Computed values

HSE06 gives the (001) surface of BiGaO3 [P21/c] (15.1 Å film) a computed minimum direct band gap of 4.275 eV.
SCAN+rVV10 gives a sheet of Bi2Sb4STe8 [Cm] (1 layer) a computed minimum direct band gap of 0.953 eV.
r²SCAN predicts that the (010) surface of Hg3 S2 Te1 [Cc] (6.5 Å thick film) has a computed minimum direct band gap of 1.160 eV.
r²SCAN gives the (11$\bar{2}$0) surface of Be1 Hg1 S4 Zn2 [R3m] (9.4 Å thick film) a computed minimum direct band gap of 2.082 eV.